Simulation summary

monoclinic HfO2, Nb–Mg complex (Nb_Hf–Mg_Hf), charge 0, spin 1/2, about C1 symmetry, nucleus: O with 3 Hf at 2.05 to 2.19 Å, 2.63 Å from the atom with the most spin; HSE06 (remark: this charge is never the stable one; the sign means little, as η is near 1); quadrupole coupling eQVzz/h of ¹⁷O: -1.49 MHz; field-gradient asymmetry η: 0.98
alpha-Al2O3, vacancy–Ga complex (V_O–Ga_Al), charge -1, spin 1/2, about C1 symmetry, nucleus: O with 3 Al at 1.75 to 1.85 Å, 2.56 Å from the atom with the most spin; r2SCAN on HSE06 geometries; quadrupole coupling eQVzz/h of ¹⁷O: 2.96 MHz; net spin on the atom (in its Voronoi cell): 0.082 electrons